Computed values

## amorphous 1:3:2 indium-gallium-zinc oxide, O atom (bonded to 2 In, 1 Ga and 1 Zn; to 2 In and 1 Ga without the defect; 3.23 Å from the defect) at interstitial H (charge -1; as a hydroxyl; nearest metals Zn at 2.4 Å, In at 2.7 Å, Ga at 2.7 Å, Zn at 2.7 Å and In at 2.8 Å)
r2SCAN results
remark: such values missed their lab check; a learned potential made the glass; metals trap two of the electrons, and in HSE06 such forms are almost never as stable as charge +1; includes a lasting rearrangement of the glass
oxygen-17 quadrupolar coupling C_Q: 3.57 MHz
electric-field-gradient (EFG) asymmetry η: 0.24

## carbon in Fd-3m, intrinsic stacking fault (ISF) on (111), with 2×10²⁰ free holes per cm³
LDA on r²SCAN geometries results
remark: not checked against measurements
planar fault energy: 267 mJ/m²

## near-interfacial V_O in an amorphous Al2O3/InGa3Zn2O8 bilayer, both layers amorphous, 6.5 Å into the amorphous InGa3Zn2O8 from interface 2, at a site bonded to 1 Ga + 2 In + 1 Zn
HSE06 results
remark: one site in one model
net spin magnetic moment in charge state 0: 0.00 μ_B
shortest Ga-Zn distance across the vacancy in charge state 0: 2.56 Å

## gas-phase SiCl(CH3)3···Al(CH3)3 adduct formed prior to ligand exchange to Si(CH3)4 and Al(CH3)2Cl, singlet
PBE0-D3(BJ)//ωB97X-D3(BJ) results
remark: not checked against measurements
enthalpy relative to the separated reactants at 298 K: -37.0 kJ mol⁻¹